Task: estimate the r²SCAN result for orthorhombic HfNbV in #74.
Answer: free-carrier plasma frequency 2.96 eV, root-mean-square Fermi velocity 2.25 ×10⁵ m/s, figure of merit ρ0λ 13.7 ×10⁻¹⁶ Ω m², plasma frequency along the direction where it is lowest 2.16 eV, plasma frequency along the direction where it is highest 3.84 eV and resistivity–mean free path product along the best axis 9.03 ×10⁻¹⁶ Ω m²

Q: What does r²SCAN give for monoclinic Na3FeS3 in #14?
A: The Bader partial charge averaged over Na sites is 0.86 e, the Bader partial charge averaged over Fe sites is 1.13 e and the Bader partial charge averaged over S sites is -1.24 e.

Q: What does r²SCAN give for monoclinic La(CN2)Cl in #11?
A: The bulk modulus B is 82 GPa.

Task: estimate the r2SCAN+rVV10 result for rhombohedral CaHfSb2 in #166.
Answer: elastic constant C11 109 GPa, elastic constant C12 30.7 GPa, elastic constant C13 45.7 GPa, elastic constant C33 95.6 GPa, elastic constant C44 52.1 GPa and elastic constant C14 21.0 GPa

Task: estimate the r²SCAN result for monoclinic La4Pd2Cu5 in #10.
Answer: nearest-neighbour spacing d(Cu–Cu) 2.37 Å, shortest Pd–Cu distance 2.54 Å, shortest La–Cu distance 2.95 Å and shortest La–Pd distance 3.00 Å

Q: What does r2SCAN+rVV10 give for triclinic C20H26CoF8N4O10 in #2?
A: The Weiss temperature is -0.49 K.

Q: What does r²SCAN give for trigonal CaY2Se3 in #164?
A: The R(450 nm) is 9 %, the R(550 nm) is 34 %, the R(633 nm) is 61 % and the R(650 nm) is 64 %.

Q: What does r²SCAN give for tetragonal MnPd14Sb in #123?
A: The Mn 3d projected DOS at the Fermi level (states/eV per Mn atom) is 0.13, the Pd 4d projected DOS at the Fermi level (states/eV per Pd atom) is 1.02, the Sb 5s projected DOS at the Fermi level (states/eV per Sb atom) is 0.10 and the Sb 5p projected DOS at the Fermi level (states/eV per Sb atom) is 0.33.

Q: What does r²SCAN give for monoclinic Ba2Ga5Sn3 in #15?
A: The bulk resistivity times mean free path along the axis where the product is largest is 86.3 ×10⁻¹⁶ Ω m².

Task: estimate the r2SCAN+rVV10 result for triclinic CaP15 in #2.
Answer: elastic constant C11 62.4 GPa, elastic constant C12 32.3 GPa, elastic constant C13 14.6 GPa, elastic constant C22 136 GPa, elastic constant C23 13.4 GPa and elastic constant C33 40.0 GPa

Task: estimate the r²SCAN result for tetragonal Nb2NiPd9 in #123.
Answer: mean Bader basin volume V_Bader of Nb 12.6 Å^3, mean Bader basin volume V_Bader of Ni 12.0 Å^3 and mean Bader basin volume V_Bader of Pd 15.8 Å^3

Q: What does r2SCAN shifted to the HSE06 gap give for K2LiBO3 in C2?
A: The long-wavelength index of refraction is 1.57, the electronic dielectric constant is 2.47, the optical constant n at 589 nm is 1.59, the zero-frequency electronic birefringence Δn(0) is 0.030, the refractive-index anisotropy at 589 nm is 0.031 and the Abbe's number is 63.